DFT results

Crystal  Symmetry  Case  Functional  Result
Rh2SrBa3O9  P-3m1  -  PBEsol+DMFT  largest long-lived d-shell local moment in the paramagnetic state 1.171 μ_B; maximum equal-time d-shell moment 1.791 μ_B
ZnCo2Zr  Fm-3m  -  PBEsol+DMFT  largest long-lived d-shell local moment in the paramagnetic state 0.096 μ_B; maximum equal-time d-shell moment 1.389 μ_B; quasiparticle mass enhancement 1.313
Co2CrGe  Fm-3m  (110)-plane biaxial strain: -4.5%  PBEsol+DMFT  largest long-lived d-shell local moment in the paramagnetic state 2.399 μ_B; maximum equal-time d-shell moment 2.908 μ_B
NiAl4  I4/m  -1.2% biaxial strain in the (001) plane  PBEsol+DMFT  largest long-lived d-shell local moment in the paramagnetic state 0.057 μ_B; maximum equal-time d-shell moment 0.988 μ_B; quasiparticle mass enhancement 1.099
NiSi2P3  Imm2  -3% axial strain in the [001] direction  PBEsol+DMFT  largest long-lived d-shell local moment in the paramagnetic state 0.106 μ_B; maximum equal-time d-shell moment 0.984 μ_B; quasiparticle mass enhancement 1.246
InNiPd2  P4/mmm  lattice parameters set to Pd2AuIn values  PBEsol+DMFT  largest long-lived d-shell local moment in the paramagnetic state 0.845 μ_B; maximum equal-time d-shell moment 1.054 μ_B; quasiparticle mass enhancement 8.474
WVS3Se  P3m1  at p = 8 GPa  PBEsol+DMFT  largest long-lived d-shell local moment in the paramagnetic state 0.441 μ_B; maximum equal-time d-shell moment 1.806 μ_B; quasiparticle mass enhancement 1.413
Sn2Ni3Cu3  Pm  (010)-plane biaxial strain: -1.2%  PBEsol+DMFT  largest long-lived d-shell local moment in the paramagnetic state 0.063 μ_B; maximum equal-time d-shell moment 0.951 μ_B; quasiparticle mass enhancement 1.253
Zr2NiSbP  P63/mmc  +3.6% biaxial strain in the (0001) plane, other dimensions held  PBEsol+DMFT  largest long-lived d-shell local moment in the paramagnetic state 0.046 μ_B; maximum equal-time d-shell moment 0.991 μ_B; quasiparticle mass enhancement 1.042
CuFe3  Pm-3m  -  PBEsol+DMFT  largest long-lived d-shell local moment in the paramagnetic state 1.685 μ_B; maximum equal-time d-shell moment 2.305 μ_B
Ga2Zn3Ni3  Pmmm  -  PBEsol+DMFT  largest long-lived d-shell local moment in the paramagnetic state 0.059 μ_B; maximum equal-time d-shell moment 0.939 μ_B; quasiparticle mass enhancement 1.204
CoPd5  P-6m2  +0.8% biaxial strain in the (0001) plane  PBEsol+DMFT  largest long-lived d-shell local moment in the paramagnetic state 1.865 μ_B; maximum equal-time d-shell moment 2.040 μ_B